Crystal; Symmetry; Case; Theory; Remark; Result
C; Fd-3m; Au on C's site, charge -1, spin 1, about C3v symmetry, nucleus: C with 3 C at 1.47 to 1.50 Å and 1 Au at 1.91 Å, 1.91 Å from the atom with the most spin, mean of 3 alike; r²SCAN on HSE06 geometries; in a test radical the isotropic part was over 25% off the all-electron value; "isotropic ¹³C hyperfine coupling a 32.8 MHz; axial ¹³C hyperfine coupling b (A∥ = a + 2b) 20.1 MHz"
Co substituting for Ru at the Σ9 (221)[1-10] symmetric tilt grain boundary in CsCl-type RuAl; -; 1.25 solute atoms per nm²; r2SCAN meta-GGA; -; "shortest Co-Al distance 2.60 Å; shortest Co-Ru distance 2.69 Å; Bader charge of the Co solute -0.28 e; expansion normal to the boundary, relative to the clean one 0.01 Å; magnetic moment of the Co solute 1.77 μB"
Si(OH)2F-OSi(OH)3 + H2O (aq), TS3 of Si-O cleavage, SiO2 cluster model; -; "6 further explicit waters, in pure water, associative path; at this point: H transfer"; ωB97M-V/SMD//B3LYP-D4; -; "Si-O Wiberg bond order (bond to the leaving group) 0.41; intrinsic atomic orbital charge on the central Si 1.92 e; intrinsic atomic orbital charge on the leaving O -0.92 e"
polar orthorhombic (Pca21) Hf0.5Zr0.5O2 with La on 6.25% of the cation sites and Ta on 6.25% of the cation sites; -; (001) film at 0% biaxial strain, one quasi-random Hf14Zr14La2Ta2O64 cell, uniform polarization reversal through the tetragonal structure; DFT (PBEsol); "not checked against measurements; probably an upper bound"; switching barrier 41.1 meV per formula unit
ZrSiO4; I41/amd; Al on Si's site next to interstitial H, charge +1, spin 1/2, about C1 symmetry, nucleus: O with 1 Si at 1.64 Å and 2 Zr at 2.19 to 2.32 Å, 2.79 Å from the atom with the most spin; HSE06 hybrid DFT; -; "isotropic ¹⁷O hyperfine coupling a -4.09 MHz; axial ¹⁷O hyperfine coupling b (A∥ = a + 2b) -4.20 MHz; quadrupole coupling eQVzz/h of ¹⁷O -2.33 MHz; field-gradient asymmetry η 0.32; net spin on the atom (in its Voronoi cell) 0.022 electrons; net s spin on the atom (in its PAW sphere) 0.001 electrons"
3C-SiC; F-43m; B on Si's site next to a vacancy of Si, 3C polytype, charge -1, spin 1, about Cs symmetry, nucleus: C with 3 Si at 1.84 Å, with the most spin; r²SCAN on HSE06 geometries; "the ground state is unsure; may be spin-contaminated; in a test radical the isotropic part was over 25% off the all-electron value"; "isotropic ¹³C hyperfine coupling a 79.3 MHz; axial ¹³C hyperfine coupling b (A∥ = a + 2b) 29.9 MHz"
Zn diffusion along the Σ17 (410)[001] symmetric tilt grain boundary in fcc Cu; -; -; r2SCAN meta-GGA; "this method missed its lab check; may depend on the cell's width"; migration barrier of the Zn interstitial or interstitialcy (along [1-40]) 1.21 eV
SiH(GeH3)2–GeH3 + H2O (aqueous Si–Ge cleavage assisted by NH3, SiGe cluster model); -; 3 extra explicit H2O, [etchant] = 1 M, direct route, no adduct; r²SCAN-D4/SMD//B3LYP-D4; "this method missed its lab check; ωB97M-V's barriers for Ge and SiGe are far above those from measured etch rates"; "Gibbs energy barrier at 25 °C (largest rise from the reactants or any minimum reached first) 74.7 kJ/mol; log10 of the Eyring rate per bond in s⁻¹ (25 °C, 1 mol/L of etchant) -0.3"
reaction W((CH3)3CN)2(N(CH3)2)2* → W((CH3)3CN)(N(CH3)2)2* + (CH3)3CN* on Si-terminated tetragonal WSi2(112); -; -; r²SCAN+rVV10//rev-vdW-DF2; the same calculation in rev-vdW-DF2 missed its lab check; "activation barrier from the adsorbed reactant 2.29 eV; energy of the transition state relative to the gas-phase reactant -1.32 eV"
reaction Rh(CH2CHCH2)(CO)2* + H* → Rh(CO)2* + CH3CHCH2* on Rh(211) precovered with 11.2 H per nm²; -; in-plane cell area 1.07 nm²; harmonic transition-state theory on optB88-vdW//rev-vdW-DF2; "the same calculation in rev-vdW-DF2 missed its lab check on clean surfaces' barriers; the layer rearranges into a higher form than its reference, and a lower one may exist; the barrier may be too low, as DFT didn't follow the whole path; DFT didn't follow the whole path; may be too fast, as any rise to the separated fragments isn't counted"; "log10 of the forward rate constant in s⁻¹ (200 °C, per site at unit coverages) 4.5; log10 of the forward rate constant in s⁻¹ (300 °C, per site at unit coverages) 6.1; log10 of the forward rate constant in s⁻¹ (400 °C, per site at unit coverages) 7.2"
barium-doped Hf0.5Zr0.5O2 in the polar Pca2_1 phase, Ba on 3.12% of cation sites with compensating V_O on 1.56% of O sites; -; uniform cation-plane-crossing switching path through Pbcm (oxygen crosses), (111) film, ε_biax = +3%, one quasirandom Zr16Hf15BaO63 cell; HSE06 on r²SCAN+rVV10 geometries; -; computed band gap (at the transition state) 5.07 eV
cubic cobalt disilicide; #225; added Pt atom, on a Co site, having kicked out the Co atom; PBEsol + defect scattering theory; "not checked against measurements; less reliable, as a host atom has left its site; probably only metastable against splitting into two defects"; residual resistivity in the dilute limit 8.92 μΩ cm per at.%
pristine NiAl(110); -; ordered monolayer of the carboxylic acid C13H23F3O2 (R-COOH → RCOO* + ½ H2, R = 12,12,12-trifluorododecyl), packing density 3.46 molecules/nm², 2 per supercell; rev-vdW-DF2; "this kind of calculation missed its lab check; such changes were mostly too negative"; change in work function on coating -0.95 eV
indium phosphide; -; Se at the P position complexed with a vacancy on the P sublattice, charge +1, spin 1/2, about C1 symmetry, nucleus: P with 4 In at 2.54 to 2.57 Å, 6.46 Å from the atom with the most spin; HSE06 hybrid DFT; "this charge is never the stable one; the isotropic part lacks core polarization"; "principal ³¹P hyperfine value (smallest in size) 119 MHz; principal ³¹P hyperfine value (middle in size) 121 MHz; principal ³¹P hyperfine value (largest in size) 175 MHz"
silicon; -; substitutional Pt impurity complexed with a Li interstitial defect, Cs-symmetric defect, net charge -1; PBEsol at r²SCAN's lattice; the ground state's spin is unsure; bond length Li-Pt (at the defect, 64-site cell, one k-point) 2.448 Å
bare W(110); -; "C atom (in CH3Al; bonded to 3 H and Al) of the adsorbed product of the step AlMe2* → AlMe* + Me* (earlier: AlMe3 monomer dissociates at its bond to Me), coverage 0.88 per nm²"; r²SCAN+rVV10; the product may have lower forms; "bond length C-H 1.09 Å; bond length C-Al 1.96 Å; height above the adsorbate-free surface's top heavy atom 4.0 Å"